First-principles data

- PbHg2S2Se [C2], at the lattice parameters of CdHg2S2Se: HSE06 computed smallest direct gap 1.855 eV